compound; symmetry; case; theory; remark; result
C₁₆H₁₂K₂O₆; No. 14; oxygen monovacancy (VO), 4e site (0.42, 0.24, 0.42), in equilibrium with the decomposition products of the host; r2SCAN+rVV10 with HSE06 band edges; Its formation energy is below zero at every Fermi level, so either the crystal takes up this defect in bulk, or a competing phase that would limit it isn't listed; midgap formation energy -0.52 eV
LaMgNi₄; No. 216; (111) slab, outermost layer a half layer of Ni, subsurface Mg; r2SCAN; -; work function 3.6 eV
Ag₂HgSiS₄; No. 31; sulfur antisite on the mercury site (SHg), in the growth environment that most promotes this defect; r2SCAN with HSE06 band edges; further charges may be stable; midgap formation energy 1.33 eV
Ag₂MgSnS₄; No. 82; magnesium antisite on the silver site (MgAg), on the 2a site, fractional coordinates 0, 0, 0; r2SCAN with HSE06 band edges; further charges may be stable; "unpaired-electron count n_unp at a net charge of +1 0.00; unpaired-electron count n_unp at a net charge of 0 1"